DFT results

an O vacancy with added 2 H near the interface of amorphous SiO2 on amorphous InGaZnO4 (2.2 Å into the amorphous InGaZnO4 from interface 1) was studied in TASK (remark: one site in one model; the glass itself may hold the carrier; the passivant doesn't stay bonded at the defect; includes a wider rearrangement of the stack; an unsure charge correction; the same calculation in HSE06 missed its lab check), where its Fermi level above the amorphous InGaZnO$_{4}$ VBM at which charge states +4 and +2 have equal formation energy equals 2.21 eV.

a-Al$_{2}$O$_{3}$/a-InGaZnO$_{4}$ interface with a nearby oxygen vacancy (mixed Al/In coordination (2 Al, 1 In), 2.0 Å inside a-Al$_{2}$O$_{3}$ from interface 1) was studied in r2SCAN (remark: one site in one model; one charge is only metastable; the same calculation in HSE06 missed its lab check), where its Fermi level above the amorphous InGaZnO$_{4}$ VBM at which charge states +1 and 0 have equal formation energy equals 1.56 eV.

Within r2SCAN, O interstitial near the amorphous HfO$_{2}$/amorphous InGaZnO$_{4}$ interface (3.9 Å from interface 1 in a-HfO$_{2}$, coordinated by 3 Hf and 1 O in the +2 charge state and by 3 Hf in the -2 charge state) (remark: one site in one model; one charge is only metastable; the glass itself may hold the carrier; not converged with the cell's size; the same calculation in HSE06 missed its lab check) is found to have a Fermi level above the amorphous InGaZnO$_{4}$ VBM at which charge states +2 and +1 have equal formation energy of 0.12 eV and a Fermi level above the amorphous InGaZnO$_{4}$ VBM at which charge states 0 and -1 have equal formation energy of 1.73 eV.